Simulation summary

Compound  Space group  Case  Theory  Remark  Result
polar orthorhombic (Pca21) HfO2 with Gd on 12.5% of the cation sites, Si on 6.25% of the cation sites and compensating vacancies on 3.12% of the O sites  -  stress-free, one quasi-random Hf26Gd4Si2O62 cell, single domain, axis 1 the long one and 3 along the polarization as counted from fluorite  r2SCAN+rVV10  not checked against measurements; the polar phase is strongly distorted  stiffness coefficient C11 162 GPa; stiffness coefficient C22 308 GPa; stiffness coefficient C33 265 GPa; stiffness coefficient C23 55 GPa; stiffness coefficient C13 7 GPa; stiffness coefficient C12 33 GPa
clean copper (111) surface  -  ordered monolayer of the thiol C11H25NS (R-SH → RS* + ½ H2, R = 11-aminoundecyl), grafting density 5.21 molecules/nm², 2 per simulation cell  rev-vdW-DF2  this kind of calculation missed its lab check; without the metal adatoms that real thiolates bind  height of the monolayer's topmost atom above that of the uncoated surface, excluding hydrogen atoms 14.8 Å
solid Fe(tmeda)(hfac)2  -  P21/c molecular crystal with 4 formula units in the primitive unit cell  rev-vdW-DF2  -  mean r(Fe–O) 2.031 Å; mean r(Fe–N) 2.224 Å; shortest non-bonded F...H distance between molecules 2.41 Å; closest approach of fluorine atoms in different molecules 2.91 Å; shortest non-bonded F...C distance between molecules 3.22 Å
hexagonal LiCaPb  P-6m2  structure optimized with r2SCAN  r2SCAN + Boltzmann transport with a constant relaxation time  this method missed its lab check on Hall coefficients for a constant mean free path  weak-field ordinary Hall coefficient at 295 K with the magnetic field along the a axis 19.6 ×10⁻¹⁰ m³/C; ordinary Hall coefficient R_0 in the low-field limit (T = 295 K, H ∥ c, negative for electrons) 18.6 ×10⁻¹⁰ m³/C; direction-averaged ordinary low-field Hall coefficient R_H at 295 K (negative for electrons) 19.3 ×10⁻¹⁰ m³/C
gas-phase reaction W(NtBu)2(NEtMe)2 → W(NtBu)2(NEtMe) + NEtMe  -  -  ωB97M-V//PBE0-D3(BJ)  not checked against measurements  BDE_298 344.5 kJ mol⁻¹; Gibbs free energy of reaction at 298 K and 1 bar 282 kJ mol⁻¹; Gibbs free energy of reaction at 500 K and 1 bar 238 kJ mol⁻¹; Gibbs free energy of reaction at 700 K and 1 bar 193 kJ mol⁻¹
reaction acac* → CH3C(O)CC(CH3)O* + H* on Ru/Si-terminated CsCl-type RuSi(110)  -  acac: acetylacetonate  r2SCAN+rVV10//rev-vdW-DF2  not checked against measurements  ΔE_rxn (species adsorbed separately) 0.00 eV
Ru(C2H5)* + H* → Ru* + C2H6* on Ru(0001)  -  -  rev-vdW-DF2  this method missed its lab check; only an estimate, as no saddle converged  barrier height from the separately adsorbed reactants 0.82 eV
monoclinic hafnium oxide  P2_1/c  W on the Hf site, charge 0, spin 1, about C1 symmetry, nucleus: O with 1 W at 2.13 Å and 3 Hf at 2.14 to 2.25 Å, 2.13 Å from the atom with the most spin  r2SCAN on HSE06 geometries  -  quadrupolar coupling constant χ of oxygen-17 -2.00 MHz; Voronoi spin population of the atom 0.059 electrons
CH3Cl adsorbate on Mo(111)  -  -  detailed balance with unit sticking on optB88-vdW//rev-vdW-DF2  the same calculation in rev-vdW-DF2 missed its lab check on binding energies  log10(k_des/s⁻¹) at 200 °C 8.4; log10(k_des/s⁻¹) at 300 °C 9.4; log10(k_des/s⁻¹) at 400 °C 10.1
NO adsorbed on bare cubic TaN(100), distorted  -  coverage 0.65 per nm², intact  rev-vdW-DF2  the same calculation in r2SCAN+rVV10 missed its lab check; the thin slab distorts; the surface is metastable, as it has a lower form; a bond of the surface opens  electronic adsorption energy ΔE_ads, exothermic negative -3.03 eV
otherwise clean Si(001)-(2×1) surface  -  reaction CH3* + H* → CH4(g) (recombinative desorption) at neighbouring atoms of two dimers in one row (Si-CH3 and Si-H), cell cross-section 2.36 nm² parallel to the surface  r2SCAN+rVV10  not checked against measurements  ΔE to the non-interacting products (reaction energy) 1.77 eV; E_rxn, adsorbed final state, no desorption 1.60 eV; E_des of the gaseous product 0.17 eV
cubic HfSn  P2_13  structure optimized with r2SCAN  r2SCAN + Boltzmann transport with a constant relaxation time  this method missed its lab check on Hall coefficients for a constant mean free path; the lattice has imaginary phonons at 295 K in one or more functionals  low-field ordinary Hall constant at 295 K (positive if hole-like) 1.26 ×10⁻¹⁰ m³/C
clean TiN(100) with adsorbed TaF5  -  intact molecule, surface coverage 0.86 nm^-2  vdW-DF2  the same calculation in r2SCAN+rVV10 missed its lab check; counts from the monomer, though the vapour can be largely dimers  electronic adsorption energy ΔE_ads, exothermic negative -3.13 eV
amorphous phase of In-Ga-Zn-O with 5:1:3 cation stoichiometry  -  Ga atom (neighbours O at 1.89, 1.91, 1.98 and 2.11 Å; H at 1.61 Å; nearest metal In at 2.99 Å; 1.61 Å from the defect) at an O vacancy holding one H (charge -1; as H on metal; the missing O was bonded to 1 Ga and 2 Zn; nearest metals In at 1.6 Å, In at 1.8 Å, Zn at 1.9 Å, Zn at 3.5 Å and In at 3.6 Å)  r2SCAN meta-GGA  such values missed their lab check; a learned potential made the glass; it may ionize in a larger cell; metals trap two of the electrons, and in HSE06 such forms are almost never as stable as charge +1  nuclear quadrupole coupling constant C_Q of ⁷¹Ga 10.2 MHz; EFG asymmetry parameter η 0.82
amorphous phase of In-Ga-Zn-O with 2:2:1 cation stoichiometry  -  O atom (bonded to 1 In, 1 Ga and 2 Zn; 3.65 Å from the defect) at interstitial H (charge +1; as a hydroxyl; nearest metals Zn at 2.5 Å, Zn at 2.7 Å, Ga at 2.8 Å, In at 2.8 Å and In at 2.9 Å)  LAK on r2SCAN geometries  such values missed their lab check; a learned potential made the glass  C_Q (e²qQ/h) of ¹⁷O 1.88 MHz
orthorhombic nickel monosilicide  Pnma  freestanding 0.77-nm-thick (100)-oriented thin film, slab of 12 atomic planes cleaved to leave Si 0.87 Å above the underlying Ni plane on each face, conduction along [001] at 300 K  RPBE on rescaled r2SCAN geometries  not checked against measurements  width-normalized ballistic conductance 3.86 G₀/nm; area-normalized ballistic conductance 0.384 ×10¹⁵ S/m²; ballistic conductance per unit area relative to bulk 0.783; conductivity relative to bulk at the same constant relaxation time 0.286
alpha-quartz germanium dioxide  -  vacancy-vacancy pair (V_{O}–V_{O}), charge -1, spin 1/2, about C2 symmetry, nucleus: O with 2 Ge at 1.72 to 1.80 Å, 3.78 Å from the atom with the most spin, mean of 2 alike  HSE06 hybrid DFT  -  ¹⁷O HFC principal value A_ii (lowest in magnitude) -41.0 MHz; intermediate-magnitude principal value of the ¹⁷O hyperfine tensor -41.3 MHz; oxygen-17 hyperfine interaction tensor eigenvalue farthest from zero -60.8 MHz; core-polarisation term of the isotropic ¹⁷O HFCC 4.53 MHz
amorphous In-Zn oxide (In:Zn = 1:2)  -  Zn atom (bonded to 4 O and 1 H; to 4 O without the defect; 1.77 Å from the defect) at interstitial H (charge -1; as H on metal; nearest metals Zn at 1.7 Å, Zn at 1.7 Å, Zn at 1.8 Å, Zn at 2.8 Å and In at 3.2 Å)  r2SCAN meta-GGA  not checked against measurements; a learned potential made the glass; it may ionize in a larger cell; usually not the lowest form at this charge; without the cell's charged background, about 0.2 eV higher per unit of positive charge; with the core hole its sign may differ  initial-state Zn 1s binding energy relative to the average for zinc in the defect-free film -0.06 eV; Zn 1s binding energy shift in the initial-state approximation, relative to the same atom without the defect -0.23 eV
monoclinic gallium oxide  -  Te on the O site, charge 0, on the O site with 3 Ga at 1.84 to 1.94 Å, atom: O with 4 Ga at 1.90 to 2.13 Å, 2.9 Å from the defect  r2SCAN ΔSCF  such values missed their lab check  O 1s core-level shift relative to the same site in the perfect crystal -0.47 eV; O 1s core-level binding energy shift relative to the average over O sites in the perfect crystal -0.37 eV; initial-state contribution to the O 1s core-level shift relative to the same site in the perfect crystal -0.30 eV; core-hole screening component of the oxygen 1s XPS chemical shift vs. the same crystallographic site in the defect-free crystal -0.17 eV
pristine W(110)  -  reaction [Cl]* + Hf(NMe2)4 → NMe2* + [Cl]Hf(NMe2)3 (Hf(NMe2)4 = tetrakis(dimethylamido)hafnium) at a full inhibitor layer of trichloro(propyl)silane (bound by Si(nPr)Cl3 → SiC3H7* + 3 Cl*; 1.3 per nm²), in-plane cell area 1.48 nm², pressure of the gas 10 Pa  transition-state theory on rev-vdW-DF2//r2SCAN+rVV10  not checked against measurements; from a constrained structure, not a true saddle; with estimated vibrations  base-10 logarithm of the per-site net rate in s⁻¹ at 150 °C, assuming no competing reactions 1.0; base-10 logarithm of the per-site net rate in s⁻¹ at 250 °C, assuming no competing reactions -0.5; base-10 logarithm of the per-site net rate in s⁻¹ at 350 °C, assuming no competing reactions -1.4
interstitial N at the coincidence interface of B20 CoSi(001) with Ti(0001)  -  Γ = 1/1.15 atoms/nm², 6:15 interface supercell, twisted by 0°, Ti lattice strained 3.4% and -0.5%  RPBE  the same calculation in r2SCAN missed its lab check; an idealized interface, with no sites tried inside the Ti; the partner has distorted; the interface was relaxed in a higher electronic state; the conductor would break within itself first  Rice-Wang change in work of separation per solute atom, solute on the Ti fracture surface (negative if embrittling) -0.79 eV
the Si adatom on Si-terminated ThSi2-type LaSi2(112)  -  ideal cut, lowest-energy termination  r2SCAN meta-GGA  this method missed its lab check on pure metals' adatoms; this ideal face wouldn't be stable in equilibrium  E_m (⊥ [-110]) 1.31 eV
p(2×2)-O/Ir(111) (0.25 ML, fcc hollow)  -  F atom (bonded to Mo; one of 4 alike) of intact adsorbed MoF6, surface coverage 0.98 nm⁻²  PBEsol ΔSCF on r2SCAN+rVV10 geometries  not checked against measurements; partly dissociated, with a bond stretched by over 18%; a bond of the surface opens  F 1s XPS chemical shift referenced to F bonded to Mo in the free MoF6 molecule after addition of the adsorbate-free surface's work function -4.31 eV
GaN (wurtzite), Mg content 25% and Si content 25% of cation sites  -  fully relaxed, single Ga24Mg12Si12N48 SQS  r2SCAN+rVV10  not checked against measurements  a lattice parameter 3.160 Å; unit-cell dimension along the c axis 5.088 Å
NH2/H-terminated GaN(10-10) (one NH2 on each surface Ga, one H on each surface N)  -  band of the N-H stretch of weakly hydrogen-bonded NH bonded to three Ga (6 modes per cell), cell covering 1.0 square nanometres  r2SCAN+rVV10  -  min. harmonic freq. in the band 3327 cm-1; maximum harmonic wavenumber among the band's modes 3331 cm-1
hexagonal zirconium diboride  P6/mmm  H interstitial migration, quantum tunneling not included, direction of highest diffusivity, lying in the (001) plane, H2 pressure of 1 bar, extrapolated from the dilute limit neglecting compound formation  r2SCAN+rVV10 + harmonic transition-state theory on rescaled r2SCAN geometries and vibrations  not checked against measurements  base-10 logarithm of the permeability in atoms per meter per second at 100 °C -7.7; base-10 logarithm of the permeability in atoms per meter per second at 400 °C 4.2; base-10 logarithm of the permeability in atoms per meter per second at 800 °C 9.6
orthorhombic titanium disilicide  Cmcm  Ti vacancy  RPBE + dilute-defect thermodynamics  the same calculation in r2SCAN missed its lab check on diffusion in compounds  Arrhenius formation energy at 300 °C at exact stoichiometry 0.81 eV; apparent activation energy of defect formation at 300 °C for a 0.2 at.% Si excess 0.00 eV; apparent activation energy of defect formation at 300 °C for a 0.2 at.% Ti excess 2.33 eV
amorphous phase of In-Ga-Zn-O with 4:2:3 cation stoichiometry  -  O atom (bonded to 2 In and 2 Ga; 3.68 Å from the defect) at interstitial H (charge +1; as a hydroxyl; nearest metals Zn at 2.3 Å, In at 2.4 Å, Ga at 2.5 Å, Zn at 2.7 Å and In at 3.0 Å)  HSE06 on r2SCAN geometries  such values missed their lab check; a learned potential made the glass; includes a lasting rearrangement of the glass  C_Q (e²qQ/h) of ¹⁷O 3.60 MHz
InF3 + CH3 → InF2 + CH3F (abstraction, gas phase)  -  -  ωB97M-V//ωB97X-D3(BJ)  -  enthalpy of reaction at 298 K -40.4 kJ mol⁻¹; Δ_rG(100 °C, 1 bar) -43.9 kJ mol⁻¹; Δ_rG(200 °C, 1 bar) -44.3 kJ mol⁻¹; Δ_rG(300 °C, 1 bar) -44.5 kJ mol⁻¹; Δ_rG(400 °C, 1 bar) -44.4 kJ mol⁻¹
hexagonal zinc sulfide  P6_3mc  (0001) ESF  LDA on r2SCAN geometries  not checked against measurements  planar fault energy -26.4 mJ/m²
Si-H scission by F⁻ (aq., SiH(SiH3)2-H cluster for Si)  -  no further explicit waters, etchant at 1 mol/L  ωB97M-V/SMD//B3LYP-D4  this method missed its lab check; with so few waters the separated reactants lie too high, so the etchant seems too reactive  electronic energy of the reactant complex relative to the isolated reactants -2.4 kJ mol⁻¹; electronic energy of the post-reactive complex measured from the reactants at infinite separation 46.2 kJ mol⁻¹
amorphous phase of In-Ga-Zn-O with 3:1:1 cation stoichiometry  -  O atom (bonded to 1 In, 1 Ga and 1 Zn; to 1 In and 2 Ga without the defect; 3.77 Å from the defect) at interstitial H (charge -1; as a hydroxyl; nearest metals Zn at 2.5 Å, Ga at 2.5 Å, Zn at 2.5 Å, In at 2.6 Å and In at 2.8 Å)  HSE06 on r2SCAN geometries  such values missed their lab check; a learned potential made the glass; it may ionize in a larger cell; metals trap two of the electrons, and in HSE06 such forms are almost never as stable as charge +1; includes a lasting rearrangement of the glass; the sign means little, as η is near 1  C_Q (e²qQ/h) of ¹⁷O -4.24 MHz